Q: What does rev-vdW-DF2//r²SCAN+rVV10 give for the reaction O(surface) + 1/2 S2(g) → S(surface) + 1/2 O2(g) on initially bare rutile TiO2(110), after replacing 5.2 O per nm² by S (1.15 nm² cell) (remark: not checked against measurements; sensitive to the slab's thickness)?
A: The mean ΔE_rxn from zero up to this coverage is 2.29 eV.

Q: What does HSE06 ΔSCF on r²SCAN geometries give for an O atom (neighbours Ga at 1.89 Å (which has 5 O), Ga at 1.93 Å (5 O), Zn at 1.95 Å (4 O), Zn at 2.38 Å (4 O); 3.98 Å from the defect) at an O vacancy holding two H (charge 0; as two H on metals; the missing O was bonded to 2 Ga and 1 Zn; nearest metals Zn at 1.7 Å, Ga at 2.3 Å, Ga at 2.3 Å, Zn at 3.4 Å and Ga at 3.4 Å) in amorphous GaZnO_x (Ga/Zn = 1/2) (remark: not checked against measurements; a learned potential made the glass)?
A: The O 1s chemical shift in binding energy, referenced to the average of all O sites in the defect-free film is 0.16 eV.

Task: estimate the rev-vdW-DF2 result for Sc in place of one Al atom 5.5 Å below the Al-terminated γ-TiAl(110) surface (indices of the four-atom cell) (remark: this method missed its lab check on pure metals).
Answer: E_sub (Sc replacing Al, solid Sc and Al as references) 1.52 eV

Q: What does HSE06 ΔSCF give for an O atom (bonded to 3 Hf at 1.99 to 2.27 Å; 3.3 Å from the defect's centre; 4.3 Å into the amorphous Hf0.5Zr0.5O2 from the interface) at interstitial H (charge -2; spin moment 1 μB; 4.5 Å into the amorphous Hf0.5Zr0.5O2 from the interface) in a stack of amorphous Hf0.5Zr0.5O2 film on amorphous SiO2 (remark: atoms' shifts narrowly missed their lab check; one small model of the interface; the mean of any spin-split line; includes a wider rearrangement of the stack)?
A: The ΔEB(O 1s) relative to the same atom in the defect-free system is -0.35 eV.

Task: estimate the r2SCAN result for an Al–vacancy defect pair (AlZn–VZn) in zinc-blende ZnSe (charge -1, atom: Se with 3 Zn at 2.38 to 2.39 Å, 2.3 Å from the defect).
Answer: ground-state Bader charge of Se -0.74 e and change in Se Bader charge relative to the perfect crystal 0.06 e

Task: estimate the PBEsol result for monoclinic (P21/c) Hf0.5Zr0.5O2 with Sr on 3.12% of the cation sites and compensating vacancies on 1.56% of the O sites (clamped to the polar phase's (111) plane at +1% biaxial strain, in its own lowest orientation, one quasi-random Zr16Hf15SrO63 cell) (remark: not checked against measurements).
Answer: relative energy with respect to the ferroelectric Pca2_1 film 23.5 meV per formula unit

Q: What does r²SCAN-D4/SMD//B3LYP-D4 give for water-induced In–N bond scission in aqueous In(OH)F(H2O)-NHIn(OH)2(H2O) (a molecular model of InN) (3 further explicit waters, in pure water, hydrolysis) (remark: this method missed its lab check; the change with temperature is unreliable; the metal has fewer neighbors than in many solids, so may react far more easily than its film; the metal may hold too few waters; ωB97M-V's barriers on metals are below measured ones; forms with a further bridge, which can be much lower, were left out)?
A: The log10 of the pseudo-first-order Eyring rate constant per bond in s⁻¹ at 80 °C in pure water is 4.0 and the log10 of the pseudo-first-order Eyring rate constant per bond in s⁻¹ at 160 °C in pure water is 5.5.

Task: estimate the DD-RSH-CAM result for Mn on Si's site in Si2CN4 (Aea2) (remark: this method missed its lab check).
Answer: lowest thermodynamically stable charge state -2 e

Q: What does PBEsol + Landauer transport give for C at the Σ = 5 (310)[001] symmetric tilt grain boundary in bcc W (interstitial, 3.15 solute atoms per nm²) (remark: the same calculation in r2SCAN missed its lab check on pure metals' clean boundaries; the solute changed the boundary's structure; may not be converged)?
A: The segregation-induced change in GB specific resistance is 0.42 fΩ m², the AR is 1.45 fΩ m², the mean electron reflection probability is 58.0 % and the area-normalised Landauer conductance, G/A is 0.3998 ×10¹⁵ S/m².

Task: estimate the PBEsol result for a 5-atom Zn cluster on bare tetragonal W2N(001), of the β-Mo2N type (lowest flat-lying form) (remark: the surface is metastable, as it has a lower form).
Answer: min. d(Zn–Zn), intracluster 2.93 Å, d_min(N_surf) 2.11 Å, sum of the Bader charges of the cluster atoms -0.29 e, net spin magnetisation of the cluster by Hirshfeld partitioning 0.0 μB and adhesion energy relative to the free cluster frozen in its supported geometry (positive = bound) 9.59 eV

Task: estimate the ωB97X-D3(BJ) result for the gas-phase insertion reaction of GeH2 with SiCl4 giving GeH2ClSiCl3.
Answer: entropy change of the reaction at 298 K and 1 bar -134.8 J/(mol K) and zero-point energy difference (products minus reactants) 13.9 kJ mol⁻¹

Q: What does HISS give for V_O–H complex near the a-La2O3/a-SiO2 interface (3.1 Å into the amorphous La2O3 from interface 1) (remark: one site in one model; a metastable level in HSE06; the glass itself may hold the carrier; the passivant doesn't stay bonded at the defect; includes a wider rearrangement of the stack; its depth differs with its charge; the same calculation in HSE06 missed its lab check)?
A: The thermodynamic charge-state transition energy (+3/+2) measured from the valence band top of amorphous La2O3 is 4.39 eV.

Q: What does r²SCAN+rVV10 give for tetragonal SrTiO3(001) (TiO2 termination), clean at the outset, carrying 0.8 adsorbed HCl per nm² (1.21 nm² cell) (remark: from a provisional projection)?
A: The initial-state average ICOHP of the back bonds to O left unbroken, for surface Ti that gains 1 added Cl neighbours is -4.84 eV and the back-bond strength as mean ICOHP after modification, intact Ti–O bonds of surface Ti bonded to 1 added Cl is -3.96 eV.

Task: estimate the r2SCAN result for a Ga atom (with a share of the trapped electrons; neighbours O at 1.87, 1.95 and 1.97 Å; nearest metal Ga at 2.42 Å; 1.6 Å from the defect) at an O vacancy (charge 0; the missing O was bonded to 3 Ga; nearest metals Ga at 1.4 Å, Ga at 1.6 Å, Ga at 2.3 Å, In at 3.2 Å and In at 3.7 Å) in amorphous InGaO_x (In/Ga = 1/2) (remark: not checked against measurements; a learned potential made the glass; includes a lasting rearrangement of the glass; with the core hole its sign may differ).
Answer: initial-state ΔBE(Ga 1s) vs. the Ga mean in the defect-free film 0.24 eV and initial-state Ga 1s core-level binding energy shift relative to the same atom in the defect-free structure 0.15 eV

Task: estimate the G0W0@ωB97X-D3(BJ)//ωB97X-D3(BJ) result for gaseous Rh(iPr-amd) (name: (N,N'-diisopropylacetamidinato)rhodium) (remark: not checked against measurements; a ground state's spin is unsure; spin-contaminated).
Answer: electron binding energy of occupied level 1, numbered downward from the highest with degenerate levels taken together 6.4 eV, electron binding energy of occupied level 2, numbered downward from the highest with degenerate levels taken together 6.5 eV, electron binding energy of occupied level 3, numbered downward from the highest with degenerate levels taken together 6.8 eV, electron binding energy of occupied level 4, numbered downward from the highest with degenerate levels taken together 7.8 eV, electron binding energy of occupied level 5, numbered downward from the highest with degenerate levels taken together 7.9 eV and electron binding energy of occupied level 6, numbered downward from the highest with degenerate levels taken together 8.3 eV

Q: What does B3LYP-D4/C-PCM give for the second intermediate in the aqueous cleavage of the Si-O bond of SiF3-OTi(OH)3 (a cluster model of a silicate of Ti) by H3PO4 (3 further explicit waters, etchant at 1 mol/L, associative path; at this point: adduct)?
A: The distance between the central Si and the leaving O is 1.678 Å.

Task: estimate the HSE06 on r²SCAN geometries result for an O atom (bonded to 4 In at 2.14 to 2.25 Å) in amorphous InZnO_x (In/Zn = 2/1) (defect-free, quenched sample 5) (remark: such values missed their lab check; a learned potential made the glass).
Answer: ¹⁷O NMR quadrupolar coupling parameter C_Q -2.42 MHz

Task: estimate the r2SCAN result for a Ga atom (bonded to 5 O; 3.35 Å from the defect) at interstitial H (charge -1; as a hydroxyl; nearest metals Ga at 2.4 Å, Zn at 2.4 Å, Zn at 2.5 Å, Ga at 3.0 Å and Ga at 3.4 Å) in amorphous GaZnO_x (Ga/Zn = 2/1) (remark: not checked against measurements; a learned potential made the glass; metals trap two of the electrons; includes a lasting rearrangement of the glass; without the cell's charged background, about 0.2 eV higher per unit of positive charge; with the core hole its sign may differ).
Answer: initial-state ΔBE(Ga 1s) vs. the Ga mean in the defect-free film -0.03 eV and initial-state Ga 1s core-level binding energy shift relative to the same atom in the defect-free structure 0.22 eV

Q: What does optB88-vdW//rev-vdW-DF2 give for (CH3)3CNH2* on Hf/N-terminated HfN(100) (remark: the same calculation in rev-vdW-DF2 missed its lab check)?
A: The adsorption energy E_ads (negative = bound) is -1.40 eV and the reaction energy to form it from the gases CH4, NH3 and H2 is 1.20 eV.

Task: estimate the r2SCAN result for an O vacancy near an interface of the Hf0.5Zr0.5O2/SiO2/Si(001) stack (0.1 Å into the amorphous Hf0.5Zr0.5O2 from interface 2, the first interface of SiO2 with Hf0.5Zr0.5O2, at a site bonded to 1 Si + 2 Zr) (remark: one site in one model; the defect moves or rebonds away from this site; includes a wider rearrangement of the stack; a lower state of another sort isn't counted; not converged with the cell's size; a lower structure may be missing; the same calculation in HSE06 missed its lab check).
Answer: +2/0 trap level above the silicon valence band edge 0.42 eV

Task: estimate the HSE06 result for Ti on Al's site next to interstitial H in wurtzite AlN (P63mc) (net spin 0 μB at charge 0 and 1 μB at charge -1) (remark: such barriers missed their lab check, and real ones can be far lower).
Answer: classical electron capture barrier at charge 0 from the configuration coordinate diagram 0.16 eV and Marcus barrier for electron capture in charge state 0 0.15 eV

Q: What does r²SCAN+rVV10 give for F-for-H exchanged 4H-SiC(000-1) (6.1 per nm²) starting from one H on every top C (0.98 nm² cell) (remark: a rebuilt layer, which a real surface needn't reach; from a provisional projection; on the hexagonally stacked one of this polytype's two terraces)?
A: The initial-state average ICOHP of the back bonds to C left unbroken, for surface Si that gains 1 added F neighbours is -7.27 eV and the back-bond strength as mean ICOHP after modification, intact Si–C bonds of surface Si bonded to 1 added F is -7.19 eV.

Q: What does harmonic transition-state theory on rev-vdW-DF2 give for the reaction Ru(acac)2(CO)2* → Ru(acac)(CO)2* + acac* on Ru(0001) precovered with 7.5 O per nm² (1.59 nm² cell, acac: acetylacetonate) (remark: this method missed its lab check on clean surfaces' barriers; only an estimate, as no saddle converged; may be too fast, as any rise to the separated fragments isn't counted)?
A: The 200 °C forward rate constant, log10(k/s⁻¹) is 4.6, the 300 °C forward rate constant, log10(k/s⁻¹) is 6.2 and the 400 °C forward rate constant, log10(k/s⁻¹) is 7.4.

Task: estimate the r²SCAN+rVV10 result for the band of the O-H stretch of weakly hydrogen-bonded OH bonded to Ga (one mode per cell) at the reacting site before the step O-GaMe2* + H2O → O-GaMe(OH)* + CH4 (earlier: GaMe3 binds at O-H and loses Me as CH4) on amorphous InGaZnO4 surface with 6.9 OH groups per nm² (1.2 nm² cell) (remark: such values missed their lab check in r2SCAN+rVV10; one small patch, and a learned potential made the glass).
Answer: harmonic vibrational frequency 3696 cm⁻¹ and harmonic frequency with H replaced by D 2691 cm⁻¹